Simulation summary

Calculations on LaNiPO in P4/nmm with r2SCAN+rVV10 yield an E_form of -2.1 eV per atom.

Calculations on Sc₂Cr₄Ge₅ in Ibam with DFT (r2SCAN) yield an E_form of -0.4 eV per atom.

Calculations on NaTi₂O₄ in Fd-3m with DFT (r2SCAN) yield an E_form of -3.0 eV per atom.

With DFT (PBE), we obtain for Co₂NbGa in Fm-3m an E_form of -0.3 eV per atom.

Calculations on ZrTiPb in I4/mmm with DFT (r2SCAN) yield an E_form of -0.3 eV per atom.

With DFT (r2SCAN), we obtain for Na5VO4(SO4) in P21 an E_form of -2.1 eV per atom.

With DFT (r2SCAN), we obtain for VPO₄·H₂O in C2/c an E_form of -2.1 eV per atom.

With DFT (PBE), we obtain for CeYBi in I4/mmm an E_form of -0.7 eV per atom.

With DFT (r2SCAN), we obtain for lithium tetrahydrogallate in I-4 an E_form of -0.1 eV per atom.

Calculations on sodium hexachloroniobate(V) in C2 with r2SCAN+rVV10 yield an E_form of -1.7 eV per atom.

With DFT (r2SCAN), we obtain for Lu2BC2 in I4/mmm an E_form of -0.6 eV per atom.

With DFT (r2SCAN), we obtain for YbPdZn in Pnma an E_form of -0.7 eV per atom.

With DFT (r2SCAN), we obtain for orthorhombic bismuth chromite an E_form of -1.8 eV per atom.

With DFT (r2SCAN), we obtain for LiNb₃O₂N₂ in P6₃/mmc an E_form of -1.9 eV per atom.

Calculations on SrFe₂Se₄ in I-4 with DFT (r2SCAN) yield an E_form of -0.9 eV per atom.

With DFT (r2SCAN), we obtain for KLi₂GdN₂ in P-3m1 an E_form of -0.6 eV per atom.